Relaxed structures from a DFT study of these cases:
- tetrakis(dimethylamido)hafnium adsorbed on a full inhibitor layer of p-toluidine (bound by toluidine → C7H8N* + ½ H2; 1.9 per nm²) on bare Ru(0001)
- the reaction [C7H7N]H* + Hf(NMe2)4 → [C7H7N]Hf(NMe2)3* + HNMe2 (Hf(NMe2)4 = tetrakis(dimethylamido)hafnium) at a full inhibitor layer of p-toluidine (bound by toluidine → C7H8N* + ½ H2; 1.9 per nm²) on bare Ru(0001)
- the reaction Hf(NMe2)4 → C8H23HfN4* + H* (by C-H scission; Hf(NMe2)4 = tetrakis(dimethylamido)hafnium) at a full inhibitor layer of p-toluidine (bound by toluidine → C7H8N* + ½ H2; 1.9 per nm²) on bare Ru(0001)
- the reaction Hf(NMe2)4 → Hf(NMe2)3* + NMe2* (Hf(NMe2)4 = tetrakis(dimethylamido)hafnium) at a full inhibitor layer of p-toluidine (bound by toluidine → C7H8N* + ½ H2; 1.9 per nm²) on bare Ru(0001)
- tetrakis(dimethylamido)hafnium adsorbed on a full inhibitor layer of p-toluidine (bound by toluidine → C7H8N* + ½ H2; 1.9 per nm²), less one molecule per cell, on bare Ru(0001)
- the reaction Hf(NMe2)4 → C8H23HfN4* + H* (by C-H scission; Hf(NMe2)4 = tetrakis(dimethylamido)hafnium) at a full inhibitor layer of p-toluidine (bound by toluidine → C7H8N* + ½ H2; 1.9 per nm²), less one molecule per cell, on bare Ru(0001)

They can include metastable forms and reference structures, such as a clean host or a free molecule. Learned potentials proposed many of the starting structures, and made any amorphous part.

A slab (C29H48HfN7Ru100), relaxed in r2SCAN+rVV10 with the first 50 atoms held:
185
Lattice="13.485 0 0 -6.7425 11.6784 0 0 0 30" pbc="T T F"
Ru 0 1.557 6
Ru 2.697 1.557 6
Ru 5.394 1.557 6
Ru 8.091 1.557 6
Ru 10.788 1.557 6
Ru -1.349 3.893 6
Ru 1.348 3.893 6
Ru 4.045 3.893 6
Ru 6.742 3.893 6
Ru 9.439 3.893 6
Ru -2.697 6.229 6
Ru 0 6.229 6
Ru 2.697 6.229 6
Ru 5.394 6.229 6
Ru 8.091 6.229 6
Ru -4.046 8.564 6
Ru -1.349 8.564 6
Ru 1.348 8.564 6
Ru 4.045 8.564 6
Ru 6.742 8.564 6
Ru -5.394 10.9 6
Ru -2.697 10.9 6
Ru 0 10.9 6
Ru 2.697 10.9 6
Ru 5.394 10.9 6
Ru 1.348 0.779 8.126
Ru 4.045 0.779 8.126
Ru 6.742 0.779 8.126
Ru 9.439 0.779 8.126
Ru 12.136 0.779 8.126
Ru 0 3.114 8.126
Ru 2.697 3.114 8.126
Ru 5.394 3.114 8.126
Ru 8.091 3.114 8.126
Ru 10.788 3.114 8.126
Ru -1.349 5.45 8.126
Ru 1.348 5.45 8.126
Ru 4.045 5.45 8.126
Ru 6.742 5.45 8.126
Ru 9.439 5.45 8.126
Ru -2.697 7.786 8.126
Ru 0 7.786 8.126
Ru 2.697 7.786 8.126
Ru 5.394 7.786 8.126
Ru 8.091 7.786 8.126
Ru -4.046 10.121 8.126
Ru -1.349 10.121 8.126
Ru 1.348 10.121 8.126
Ru 4.045 10.121 8.126
Ru 6.742 10.121 8.126
Ru 8.092 1.566 10.219
Ru 1.351 3.892 10.243
Ru 9.439 3.896 10.243
Ru 0.007 6.222 10.221
Ru -5.403 10.898 10.221
Ru 5.393 10.898 10.243
Ru 2.699 1.549 10.262
Ru -0.004 1.556 10.254
Ru 5.388 1.564 10.253
Ru 10.789 1.562 10.251
Ru -1.342 3.889 10.253
Ru 4.045 3.897 10.254
Ru 6.742 3.888 10.257
Ru -2.691 6.231 10.264
Ru 2.696 6.231 10.258
Ru 5.395 6.229 10.27
Ru 8.089 6.228 10.254
Ru -4.047 8.556 10.254
Ru -1.349 8.559 10.255
Ru 1.359 8.565 10.254
Ru 4.048 8.561 10.255
Ru 6.748 8.564 10.256
Ru -2.7 10.904 10.254
Ru 0.006 10.9 10.254
Ru 2.694 10.9 10.259
Ru 1.331 0.817 12.315
Ru 6.727 0.773 12.294
Ru 9.48 0.777 12.301
Ru 12.135 0.805 12.291
Ru -0.02 3.103 12.293
Ru 2.731 3.138 12.279
Ru 10.812 3.099 12.29
Ru 5.355 3.15 12.305
Ru -1.369 5.414 12.316
Ru 4.084 5.446 12.303
Ru 6.729 5.478 12.302
Ru 9.402 5.47 12.279
Ru 8.083 7.733 12.307
Ru 0.005 7.806 12.298
Ru 2.751 7.798 12.308
Ru 5.378 7.757 12.304
Ru -4.028 10.105 12.301
Ru -1.346 10.12 12.282
Ru 4.055 10.082 12.278
Ru 4.042 0.799 12.354
Ru 8.106 3.146 12.376
Ru 1.379 5.425 12.374
Ru -2.708 7.768 12.356
Ru 1.377 10.117 12.355
Ru 6.713 10.109 12.363
C 8.174 0.049 14.429
C 2.642 0.062 14.435
C 6.886 0.704 14.41
C 9.373 0.858 14.444
C 6.825 2.141 14.373
C 9.26 2.298 14.43
C 0.012 4.836 14.43
C -1.354 6.928 14.435
C 1.135 7.005 14.372
C -0.127 7.696 14.42
C -5.268 9.539 14.381
C -4.043 10.294 14.424
C -6.591 11.595 14.412
C 1.351 0.713 14.461
N 3.817 0.754 14.488
C 7.996 2.972 14.526
C -1.277 5.484 14.464
C 1.245 5.572 14.518
N -2.538 7.606 14.486
C 6.917 10.158 14.505
N 1.461 10.363 14.487
H 5.871 2.599 14.649
H 2.022 7.585 14.639
H 12.707 0.412 14.699
H 3.624 1.726 14.733
H 10.147 2.861 14.729
H 0.039 3.786 14.73
H -3.286 6.96 14.743
H 8.281 8.486 14.667
H 2.407 10.06 14.728
H 6.03 0.163 14.796
H -0.149 8.709 14.808
H -3.156 9.812 14.819
H 10.27 0.419 14.871
H 1.294 1.715 14.878
H -2.119 4.94 14.884
H 6.989 4.823 14.976
H 5.798 8.393 15.038
H 2.524 3.938 15.092
H 8.749 4.907 15.094
H 3.332 5.506 15.051
H 4.862 9.891 15.102
C 7.882 4.265 15.283
C 2.393 5.004 15.307
C 5.849 9.456 15.296
H 11.651 1.809 16.273
H 7.819 4.079 16.363
H 2.218 5.122 16.385
H 6.052 9.544 16.371
H 3.367 8.225 16.525
H 1.709 8.848 16.559
H -1.091 10.532 16.62
H 5.486 1.356 16.755
H 11.72 0.174 16.965
C 11.519 1.222 17.201
H 9.977 3.418 17.217
C 2.572 8.613 17.185
H 6.741 2.238 17.641
C -0.613 10.623 17.607
N 6.932 0.149 17.712
C 6.116 1.341 17.655
N 10.192 1.377 17.746
H 0.002 9.726 17.751
H 12.296 1.569 17.902
H 2.291 7.788 17.86
N 3.012 9.782 17.91
C 9.925 2.755 18.095
H 4.987 9.076 18.211
Hf 2.126 11.589 18.271
H -1.411 10.598 18.365
H 5.444 1.41 18.524
H 8.927 2.862 18.534
H 10.648 3.136 18.833
C 4.132 9.47 18.78
H 4.48 10.363 19.31
H 3.869 8.719 19.539
N 8.787 0.183 20.291
H 10.775 0.835 20.475
H 0.025 11.319 20.486
C 9.917 0.581 21.103
C 0.876 11.607 21.108
H 7.325 0.82 21.683
H 9.681 1.466 21.713
H 1.051 10.799 21.834
H 3.487 11.464 21.798

A slab (C29H48HfN7Ru100), relaxed in r2SCAN+rVV10 with the first 50 atoms held:
185
Lattice="13.485 0 0 -6.7425 11.6784 0 0 0 30" pbc="T T F"
Ru 0 1.557 6
Ru 2.697 1.557 6
Ru 5.394 1.557 6
Ru 8.091 1.557 6
Ru 10.788 1.557 6
Ru -1.349 3.893 6
Ru 1.348 3.893 6
Ru 4.045 3.893 6
Ru 6.742 3.893 6
Ru 9.439 3.893 6
Ru -2.697 6.229 6
Ru 0 6.229 6
Ru 2.697 6.229 6
Ru 5.394 6.229 6
Ru 8.091 6.229 6
Ru -4.046 8.564 6
Ru -1.349 8.564 6
Ru 1.348 8.564 6
Ru 4.045 8.564 6
Ru 6.742 8.564 6
Ru -5.394 10.9 6
Ru -2.697 10.9 6
Ru 0 10.9 6
Ru 2.697 10.9 6
Ru 5.394 10.9 6
Ru 1.348 0.779 8.126
Ru 4.045 0.779 8.126
Ru 6.742 0.779 8.126
Ru 9.439 0.779 8.126
Ru 12.136 0.779 8.126
Ru 0 3.114 8.126
Ru 2.697 3.114 8.126
Ru 5.394 3.114 8.126
Ru 8.091 3.114 8.126
Ru 10.788 3.114 8.126
Ru -1.349 5.45 8.126
Ru 1.348 5.45 8.126
Ru 4.045 5.45 8.126
Ru 6.742 5.45 8.126
Ru 9.439 5.45 8.126
Ru -2.697 7.786 8.126
Ru 0 7.786 8.126
Ru 2.697 7.786 8.126
Ru 5.394 7.786 8.126
Ru 8.091 7.786 8.126
Ru -4.046 10.121 8.126
Ru -1.349 10.121 8.126
Ru 1.348 10.121 8.126
Ru 4.045 10.121 8.126
Ru 6.742 10.121 8.126
Ru 8.093 1.567 10.22
Ru 1.352 3.892 10.242
Ru 9.44 3.895 10.243
Ru 0.007 6.221 10.221
Ru -5.403 10.898 10.221
Ru 5.393 10.898 10.243
Ru 2.698 1.549 10.262
Ru -0.004 1.555 10.254
Ru 5.388 1.563 10.252
Ru 10.788 1.562 10.252
Ru -1.341 3.89 10.253
Ru 4.045 3.896 10.254
Ru 6.743 3.888 10.257
Ru -2.69 6.23 10.263
Ru 2.696 6.231 10.257
Ru 5.395 6.229 10.27
Ru 8.089 6.228 10.254
Ru -4.047 8.556 10.254
Ru -1.349 8.559 10.254
Ru 1.359 8.564 10.254
Ru 4.047 8.561 10.256
Ru 6.748 8.564 10.256
Ru -2.701 10.903 10.254
Ru 0.006 10.899 10.253
Ru 2.694 10.901 10.259
Ru 1.332 0.816 12.315
Ru 6.726 0.772 12.293
Ru 9.479 0.776 12.305
Ru 12.135 0.804 12.292
Ru -0.019 3.102 12.292
Ru 2.729 3.138 12.278
Ru 10.812 3.099 12.289
Ru 5.355 3.15 12.305
Ru -1.369 5.413 12.317
Ru 4.084 5.445 12.303
Ru 6.729 5.478 12.302
Ru 9.402 5.468 12.279
Ru 8.083 7.733 12.306
Ru 0.005 7.806 12.297
Ru 2.75 7.797 12.308
Ru 5.378 7.757 12.304
Ru -4.028 10.104 12.302
Ru -1.346 10.12 12.282
Ru 4.056 10.081 12.278
Ru 4.042 0.8 12.354
Ru 8.106 3.145 12.377
Ru 1.379 5.424 12.375
Ru -2.709 7.766 12.356
Ru 1.378 10.116 12.354
Ru 6.712 10.109 12.364
C 8.172 0.043 14.426
C 2.644 0.063 14.432
C 6.884 0.699 14.406
C 9.371 0.851 14.45
C 6.823 2.137 14.367
C 9.258 2.29 14.442
C 0.011 4.834 14.428
C -1.355 6.926 14.433
C 1.136 7.001 14.366
C -0.128 7.693 14.416
C -5.257 9.536 14.38
C -4.036 10.295 14.423
C -6.59 11.587 14.406
C 1.351 0.71 14.458
N 3.818 0.758 14.485
C 7.996 2.966 14.529
C -1.279 5.481 14.463
C 1.245 5.569 14.518
N -2.539 7.603 14.484
C 6.925 10.15 14.503
N 1.461 10.357 14.484
H 5.869 2.594 14.644
H 2.023 7.581 14.635
H 12.708 0.401 14.696
H 3.623 1.73 14.73
H 10.144 2.853 14.743
H 0.038 3.783 14.728
H -3.287 6.958 14.743
H 8.295 8.483 14.667
H 2.406 10.054 14.726
H 6.029 0.16 14.795
H -0.148 8.704 14.811
H -3.146 9.816 14.818
H 10.268 0.41 14.873
H 1.29 1.709 14.881
H -2.121 4.937 14.882
H 6.987 4.816 14.979
H 5.812 8.382 15.038
H 2.521 3.935 15.095
H 8.747 4.901 15.096
H 3.331 5.502 15.052
H 4.873 9.877 15.107
C 7.88 4.259 15.286
C 2.391 5.001 15.309
C 5.861 9.445 15.298
H 11.66 1.79 16.271
H 7.819 4.073 16.365
H 2.215 5.121 16.386
H 6.068 9.531 16.372
H 3.362 8.215 16.503
H 1.708 8.847 16.542
H -1.089 10.516 16.6
H 5.494 1.346 16.744
H 11.721 0.152 16.957
C 11.522 1.2 17.196
H 9.987 3.404 17.228
C 2.569 8.601 17.166
C 6.126 1.325 17.642
H 6.755 2.219 17.63
C -0.612 10.606 17.588
N 6.936 0.129 17.696
N 10.195 1.358 17.739
H -0.002 9.707 17.732
H 2.282 7.772 17.833
H 12.299 1.541 17.901
N 3.016 9.76 17.903
C 9.934 2.734 18.101
H 4.984 9.037 18.207
H -1.412 10.584 18.344
Hf 2.128 11.569 18.261
H 5.455 1.394 18.514
H 8.937 2.841 18.54
H 10.659 3.105 18.841
C 4.129 9.431 18.775
H 4.48 10.315 19.318
H 3.856 8.673 19.524
N 8.776 0.171 20.279
H 10.788 0.746 20.468
H -0.009 11.399 20.468
C 9.915 0.537 21.093
C 0.849 11.659 21.091
H 7.335 0.894 21.651
H 9.711 1.441 21.686
H 0.985 10.856 21.832
H 3.448 11.42 21.803

A slab (C21H24N3Ru100), relaxed in r2SCAN+rVV10 with the first 50 atoms held:
148
Lattice="13.485 0 0 -6.7425 11.6784 0 0 0 25" pbc="T T F"
Ru 0 1.557 6
Ru 2.697 1.557 6
Ru 5.394 1.557 6
Ru 8.091 1.557 6
Ru 10.788 1.557 6
Ru -1.349 3.893 6
Ru 1.348 3.893 6
Ru 4.045 3.893 6
Ru 6.742 3.893 6
Ru 9.439 3.893 6
Ru -2.697 6.229 6
Ru 0 6.229 6
Ru 2.697 6.229 6
Ru 5.394 6.229 6
Ru 8.091 6.229 6
Ru -4.046 8.564 6
Ru -1.349 8.564 6
Ru 1.348 8.564 6
Ru 4.045 8.564 6
Ru 6.742 8.564 6
Ru -5.394 10.9 6
Ru -2.697 10.9 6
Ru 0 10.9 6
Ru 2.697 10.9 6
Ru 5.394 10.9 6
Ru 1.348 0.779 8.126
Ru 4.045 0.779 8.126
Ru 6.742 0.779 8.126
Ru 9.439 0.779 8.126
Ru 12.136 0.779 8.126
Ru 0 3.114 8.126
Ru 2.697 3.114 8.126
Ru 5.394 3.114 8.126
Ru 8.091 3.114 8.126
Ru 10.788 3.114 8.126
Ru -1.349 5.45 8.126
Ru 1.348 5.45 8.126
Ru 4.045 5.45 8.126
Ru 6.742 5.45 8.126
Ru 9.439 5.45 8.126
Ru -2.697 7.786 8.126
Ru 0 7.786 8.126
Ru 2.697 7.786 8.126
Ru 5.394 7.786 8.126
Ru 8.091 7.786 8.126
Ru -4.046 10.121 8.126
Ru -1.349 10.121 8.126
Ru 1.348 10.121 8.126
Ru 4.045 10.121 8.126
Ru 6.742 10.121 8.126
Ru 8.092 1.565 10.221
Ru 1.352 3.893 10.243
Ru 9.44 3.895 10.244
Ru 0.007 6.222 10.221
Ru -5.404 10.898 10.221
Ru 5.394 10.897 10.244
Ru 2.7 1.549 10.262
Ru -0.004 1.555 10.253
Ru 5.389 1.563 10.254
Ru 10.789 1.561 10.252
Ru -1.342 3.889 10.251
Ru 4.046 3.896 10.255
Ru 6.742 3.889 10.257
Ru -2.691 6.231 10.261
Ru 2.696 6.231 10.257
Ru 5.395 6.229 10.27
Ru 8.089 6.228 10.254
Ru -4.048 8.556 10.253
Ru -1.349 8.559 10.254
Ru 1.359 8.564 10.254
Ru 4.047 8.561 10.255
Ru 6.748 8.565 10.258
Ru -2.7 10.903 10.253
Ru 0.006 10.901 10.255
Ru 2.693 10.902 10.261
Ru 1.332 0.815 12.311
Ru 6.725 0.772 12.3
Ru 9.483 0.776 12.31
Ru 12.138 0.803 12.291
Ru -0.019 3.101 12.291
Ru 2.73 3.136 12.278
Ru 10.814 3.099 12.29
Ru 5.356 3.151 12.305
Ru -1.368 5.412 12.313
Ru 4.084 5.445 12.303
Ru 6.728 5.477 12.302
Ru 9.402 5.469 12.279
Ru 8.081 7.733 12.307
Ru 0.005 7.806 12.297
Ru 2.749 7.796 12.308
Ru 5.376 7.756 12.303
Ru -4.029 10.105 12.296
Ru -1.348 10.12 12.281
Ru 4.054 10.08 12.278
Ru 4.041 0.797 12.354
Ru 8.103 3.146 12.372
Ru 1.379 5.425 12.374
Ru -2.709 7.766 12.352
Ru 1.375 10.115 12.353
Ru 6.711 10.109 12.373
C 2.633 0.046 14.427
C 8.17 0.03 14.429
C 6.89 0.703 14.422
C 6.849 2.142 14.387
C 9.289 2.262 14.421
C 0.009 4.831 14.42
C -1.355 6.922 14.428
C 1.136 6.998 14.386
C -0.128 7.689 14.419
C -5.285 9.527 14.386
C -4.057 10.278 14.419
C -6.603 11.583 14.424
C 1.343 0.7 14.457
N 3.81 0.734 14.479
C 9.381 0.822 14.456
C 8.034 2.958 14.519
C -1.28 5.478 14.458
C 1.244 5.566 14.519
N -2.539 7.598 14.478
C 6.904 10.148 14.52
N 1.439 10.345 14.48
H 12.699 0.405 14.72
H 3.626 1.704 14.738
H 5.904 2.613 14.672
H 10.183 2.816 14.715
H 0.036 3.779 14.716
H -3.287 6.953 14.736
H 2.018 7.58 14.669
H 8.264 8.472 14.667
H 2.373 10.023 14.736
H 6.028 0.175 14.814
H -0.149 8.698 14.815
H -3.169 9.793 14.811
H 10.274 0.369 14.876
H 1.292 1.7 14.877
H -2.122 4.936 14.88
H 7.056 4.806 15.039
H 3.331 5.479 15.048
H 5.79 8.378 15.041
H 2.51 3.919 15.081
H 8.817 4.884 15.075
H 4.845 9.866 15.077
C 7.958 4.242 15.298
C 2.388 4.984 15.303
C 5.83 9.442 15.299
H 7.947 4.04 16.377
H 2.217 5.096 16.38
H 6.011 9.533 16.378

A slab (C29H48HfN7Ru100), relaxed in r2SCAN+rVV10 with the first 50 atoms held:
185
Lattice="13.485 0 0 -6.7425 11.6784 0 0 0 30" pbc="T T F"
Ru 0 1.557 6
Ru 2.697 1.557 6
Ru 5.394 1.557 6
Ru 8.091 1.557 6
Ru 10.788 1.557 6
Ru -1.349 3.893 6
Ru 1.348 3.893 6
Ru 4.045 3.893 6
Ru 6.742 3.893 6
Ru 9.439 3.893 6
Ru -2.697 6.229 6
Ru 0 6.229 6
Ru 2.697 6.229 6
Ru 5.394 6.229 6
Ru 8.091 6.229 6
Ru -4.046 8.564 6
Ru -1.349 8.564 6
Ru 1.348 8.564 6
Ru 4.045 8.564 6
Ru 6.742 8.564 6
Ru -5.394 10.9 6
Ru -2.697 10.9 6
Ru 0 10.9 6
Ru 2.697 10.9 6
Ru 5.394 10.9 6
Ru 1.348 0.779 8.126
Ru 4.045 0.779 8.126
Ru 6.742 0.779 8.126
Ru 9.439 0.779 8.126
Ru 12.136 0.779 8.126
Ru 0 3.114 8.126
Ru 2.697 3.114 8.126
Ru 5.394 3.114 8.126
Ru 8.091 3.114 8.126
Ru 10.788 3.114 8.126
Ru -1.349 5.45 8.126
Ru 1.348 5.45 8.126
Ru 4.045 5.45 8.126
Ru 6.742 5.45 8.126
Ru 9.439 5.45 8.126
Ru -2.697 7.786 8.126
Ru 0 7.786 8.126
Ru 2.697 7.786 8.126
Ru 5.394 7.786 8.126
Ru 8.091 7.786 8.126
Ru -4.046 10.121 8.126
Ru -1.349 10.121 8.126
Ru 1.348 10.121 8.126
Ru 4.045 10.121 8.126
Ru 6.742 10.121 8.126
Ru -0.007 1.557 10.249
Ru 5.396 1.553 10.239
Ru 8.094 1.555 10.215
Ru 10.791 1.557 10.245
Ru -1.346 3.896 10.246
Ru 6.742 3.892 10.245
Ru 9.445 3.895 10.235
Ru -2.693 6.234 10.243
Ru 0.01 6.221 10.243
Ru 8.1 6.231 10.237
Ru -4.05 8.566 10.247
Ru -5.405 10.902 10.227
Ru 5.398 10.897 10.242
Ru 2.699 1.554 10.253
Ru 1.356 3.908 10.25
Ru 4.049 3.902 10.265
Ru 2.706 6.219 10.257
Ru 5.396 6.223 10.26
Ru -1.344 8.552 10.262
Ru 1.356 8.559 10.263
Ru 4.049 8.558 10.258
Ru 6.748 8.57 10.252
Ru -2.7 10.903 10.251
Ru 0.011 10.896 10.258
Ru 2.698 10.897 10.261
Ru 4.054 0.794 12.328
Ru 6.737 0.767 12.303
Ru 9.497 0.764 12.318
Ru 12.156 0.803 12.29
Ru 1.319 0.851 12.333
Ru -0.038 3.135 12.274
Ru 2.718 3.138 12.281
Ru 5.382 3.097 12.299
Ru 8.109 3.121 12.334
Ru 10.795 3.084 12.274
Ru 6.799 5.481 12.295
Ru 9.396 5.468 12.265
Ru 8.066 7.747 12.278
Ru -2.745 7.797 12.336
Ru -0.013 7.787 12.316
Ru 2.748 7.796 12.294
Ru 5.387 7.786 12.303
Ru -4.048 10.135 12.289
Ru -1.349 10.114 12.282
Ru 4.062 10.079 12.279
Ru -1.395 5.388 12.363
Ru 1.367 5.428 12.437
Ru 4.076 5.466 12.434
Ru 1.376 10.09 12.357
Ru 6.729 10.109 12.405
H 5.497 4.642 13.255
C -0.5 4.776 14.338
C 2.661 0.149 14.412
C 0.19 0.385 14.367
N 3.914 0.691 14.447
C 6.936 0.652 14.433
C 6.934 2.087 14.415
C 9.383 2.133 14.385
C -1.617 6.992 14.438
C -0.322 7.642 14.427
C -4.227 10.389 14.411
C 1.454 11.621 14.434
C 9.429 0.7 14.458
C 1.487 0.984 14.453
C 8.145 2.866 14.48
C -1.697 5.549 14.47
C 0.858 6.823 14.474
H 5.801 7.514 14.508
N -2.725 7.77 14.48
C -5.562 9.824 14.472
N 1.427 10.26 14.493
C 6.744 10.633 14.549
H 12.829 1.019 14.649
H -0.573 3.723 14.631
C 0.809 5.383 14.594
C 3.996 5.404 14.624
H 3.846 1.673 14.72
H 6.019 2.588 14.733
H 10.292 2.672 14.668
H -3.541 7.202 14.712
H 2.355 9.91 14.735
H 6.061 0.136 14.814
H 1.594 2.003 14.808
H 3.714 4.369 14.819
H -2.611 5.101 14.843
H 3.149 6.068 14.751
H 1.752 7.323 14.845
H -0.258 8.65 14.825
H 7.85 8.802 14.838
H -3.413 9.805 14.829
H 10.315 0.217 14.851
H 8.964 4.809 14.894
H 4.759 9.755 14.868
H 7.226 4.715 15.047
C 8.152 4.16 15.234
C 5.569 10.244 15.42
N 5.036 5.802 15.494
C 5.274 7.207 15.455
H 4.342 7.789 15.5
H 1.757 3.718 15.654
C 1.421 4.741 15.835
H 5.162 11.133 15.906
H 8.139 6.767 16.094
H 5.886 9.574 16.22
H 8.276 3.994 16.312
H 2.246 5.296 16.27
H 5.924 7.532 16.282
H 0.632 4.693 16.596
H 4.775 1.53 16.732
H 3.819 2.996 17.033
H 9.433 6.358 17.229
C 8.416 6.776 17.153
H 7.224 1.563 17.33
Hf 5.722 5.15 17.322
C 4.63 2.369 17.426
H 8.477 7.829 17.472
N 5.845 3.145 17.598
H 3.52 7.294 17.551
N 7.464 6.023 17.938
C 6.938 2.326 18.071
H 7.816 2.94 18.281
H 4.279 1.948 18.381
H 2.304 6.465 18.531
C 3.359 6.78 18.503
N 4.256 5.653 18.648
H 6.67 1.794 18.996
C 7.792 6.044 19.349
H 3.496 7.519 19.307
H 8.78 5.601 19.541
H 7.806 7.067 19.755
C 4.025 4.959 19.897
H 7.057 5.473 19.926
H 4.683 4.091 19.984
H 2.987 4.601 19.973
H 4.206 5.61 20.767

A slab (C29H48HfN7Ru100), relaxed in r2SCAN+rVV10 with the first 50 atoms held:
185
Lattice="13.485 0 0 -6.7425 11.6784 0 0 0 30" pbc="T T F"
Ru 0 1.557 6
Ru 2.697 1.557 6
Ru 5.394 1.557 6
Ru 8.091 1.557 6
Ru 10.788 1.557 6
Ru -1.349 3.893 6
Ru 1.348 3.893 6
Ru 4.045 3.893 6
Ru 6.742 3.893 6
Ru 9.439 3.893 6
Ru -2.697 6.229 6
Ru 0 6.229 6
Ru 2.697 6.229 6
Ru 5.394 6.229 6
Ru 8.091 6.229 6
Ru -4.046 8.564 6
Ru -1.349 8.564 6
Ru 1.348 8.564 6
Ru 4.045 8.564 6
Ru 6.742 8.564 6
Ru -5.394 10.9 6
Ru -2.697 10.9 6
Ru 0 10.9 6
Ru 2.697 10.9 6
Ru 5.394 10.9 6
Ru 1.348 0.779 8.126
Ru 4.045 0.779 8.126
Ru 6.742 0.779 8.126
Ru 9.439 0.779 8.126
Ru 12.136 0.779 8.126
Ru 0 3.114 8.126
Ru 2.697 3.114 8.126
Ru 5.394 3.114 8.126
Ru 8.091 3.114 8.126
Ru 10.788 3.114 8.126
Ru -1.349 5.45 8.126
Ru 1.348 5.45 8.126
Ru 4.045 5.45 8.126
Ru 6.742 5.45 8.126
Ru 9.439 5.45 8.126
Ru -2.697 7.786 8.126
Ru 0 7.786 8.126
Ru 2.697 7.786 8.126
Ru 5.394 7.786 8.126
Ru 8.091 7.786 8.126
Ru -4.046 10.121 8.126
Ru -1.349 10.121 8.126
Ru 1.348 10.121 8.126
Ru 4.045 10.121 8.126
Ru 6.742 10.121 8.126
Ru 0.002 1.559 10.246
Ru 5.394 1.559 10.248
Ru 8.094 1.563 10.226
Ru 10.789 1.559 10.248
Ru -1.344 3.889 10.247
Ru 1.355 3.903 10.244
Ru 4.048 3.905 10.243
Ru 9.44 3.891 10.242
Ru 0.003 6.227 10.229
Ru 2.709 6.224 10.246
Ru 4.05 8.577 10.236
Ru -5.399 10.905 10.227
Ru 5.397 10.898 10.238
Ru 2.7 1.555 10.264
Ru 6.739 3.889 10.253
Ru -2.691 6.228 10.253
Ru 5.385 6.211 10.262
Ru 8.09 6.231 10.251
Ru -4.044 8.559 10.257
Ru -1.347 8.556 10.263
Ru 1.35 8.567 10.268
Ru 6.759 8.575 10.251
Ru -2.701 10.905 10.257
Ru 0.007 10.908 10.261
Ru 2.694 10.903 10.254
Ru 1.339 0.848 12.324
Ru 6.742 0.782 12.301
Ru 12.161 0.795 12.282
Ru -0.024 3.12 12.284
Ru 5.365 3.134 12.299
Ru 10.799 3.073 12.279
Ru 2.724 3.163 12.279
Ru -1.386 5.384 12.341
Ru 6.795 5.453 12.301
Ru 9.395 5.463 12.272
Ru 8.093 7.742 12.291
Ru -2.727 7.772 12.348
Ru -0.015 7.786 12.317
Ru 2.717 7.815 12.264
Ru 5.408 7.782 12.286
Ru -4.032 10.117 12.309
Ru -1.351 10.126 12.282
Ru 1.35 10.104 12.342
Ru 4.055 10.108 12.269
Ru 4.058 0.814 12.353
Ru 9.514 0.766 12.352
Ru 8.107 3.132 12.387
Ru 1.351 5.443 12.356
Ru 6.725 10.12 12.372
Ru 4.081 5.548 12.471
H 5.305 4.604 13.364
H 5.164 7.838 14.029
C 4.393 6.935 14.188
C 0.202 0.072 14.362
C 2.695 0.137 14.434
C 7.004 0.724 14.428
C 9.583 1.962 14.38
C -0.345 4.706 14.357
C -1.552 6.883 14.443
H 3.472 7.514 14.385
C -5.277 9.655 14.423
C -4.031 10.368 14.432
C 1.453 11.582 14.432
C 9.493 0.537 14.477
C 1.424 0.827 14.458
N 3.889 0.791 14.489
C 7.143 2.159 14.463
C 8.418 2.82 14.539
C -1.572 5.438 14.471
C 0.945 5.358 14.497
C 0.923 6.791 14.491
N -2.688 7.628 14.489
C -0.279 7.568 14.453
N 1.319 10.226 14.475
C 6.925 10.31 14.516
H -0.378 3.642 14.621
H 12.771 0.596 14.657
H 3.736 1.771 14.73
H 10.543 2.405 14.66
H -3.481 7.022 14.705
H 8.245 8.608 14.729
H 2.213 9.808 14.736
H 6.091 0.295 14.83
H 6.273 2.713 14.807
H -2.471 4.949 14.826
H -0.251 8.579 14.848
H -3.156 9.864 14.825
H 1.39 1.823 14.885
H 2.119 3.602 14.862
H 6.303 5.054 14.889
H 1.797 7.3 14.872
H 3.588 11.641 14.862
H 8.558 4.976 14.952
H 4.865 9.942 15.079
H 2.967 5.093 15.183
H 6.918 6.68 15.211
C 1.995 4.613 15.268
C 5.879 9.754 15.45
C 8.611 4.009 15.464
C 6.163 5.94 15.525
N 4.82 6.447 15.454
H 5.988 8.679 15.586
H 9.583 3.937 15.956
H 4.466 3.59 16.135
H 7.861 3.999 16.257
H 1.728 4.52 16.329
H 5.974 10.217 16.44
H 6.405 5.63 16.557
H 1.44 8.888 16.723
H 3.164 9.027 17.113
C 4.387 3.306 17.188
H 3.561 2.582 17.275
H 0.263 6.718 17.303
Hf 4.159 6.41 17.398
H 5.311 2.772 17.462
H 7.144 7.593 17.529
C 2.206 8.615 17.461
N 2.3 7.175 17.643
N 4.172 4.473 18.017
C 1.043 6.606 18.072
H 1.16 5.542 18.287
H 1.959 9.13 18.402
C 6.736 7.912 18.491
N 5.346 7.536 18.629
H 6.866 9.003 18.554
H 0.672 7.097 18.984
H 7.36 7.468 19.282
C 4.125 4.137 19.425
H 3.297 3.447 19.648
H 5.054 3.655 19.765
C 4.805 8.025 19.884
H 3.978 5.034 20.034
H 3.749 7.758 19.985
H 4.877 9.122 19.955
H 5.342 7.609 20.75
